Computed values

At the RPBE level, P in the symmetric tilt Σ3(111)/[1-10] GB of fcc Cu (1 solute atom per 0.66 nm²) (remark: the same calculation in r2SCAN missed its lab check) shows a lowest segregation energy, referenced to a substitutional site in bulk Cu (negative values favour segregation) of -0.02 eV.